{"compound": "Be5S4Se", "space_group": "I-4m2", "method": "DFT (PBEsol)", "ΔHf [eV atom⁻¹]": -1.03}
{"compound": "ordered Sn0.5Ge0.5", "space_group": "P3m1", "system": "+2% biaxial strain in the (0001) plane", "method": "DFT (PBEsol)", "atomic volume [Å^3/atom]": 29.5}
{"compound": "InBN2", "space_group": "Cm", "system": "+2% uniaxial strain along [010]", "method": "DFT (PBEsol)", "atomic volume [Å^3/atom]": 11.4}
{"compound": "zirconium orthosilicate", "space_group": "P21", "method": "DFT (PBE)", "remark": "doubtful", "electron effective mass [m₀]": 1.53}
{"compound": "Pb2SnSe3", "space_group": "P-3m1", "method": "DFT (PBE)", "ΔHf [eV atom⁻¹]": -0.52}
{"compound": "cubic strontium nickel tungstate", "space_group": "Fm-3m", "method": "SCAN", "total magnetic moment per atom [μB per atom]": 0.20}
{"compound": "KFeSe2", "space_group": "C2/c", "system": "-1.5% biaxial strain in the (001) plane", "method": "DFT (PBEsol)", "total magnetic moment per atom [μB per atom]": 0.00}
{"compound": "tungsten disulphide", "space_group": "P63/mmc", "system": "-1.5% uniaxial strain along [1-100]", "method": "PBE+D3(BJ)", "remark": "doubtful", "electron effective mass [m₀]": 0.49}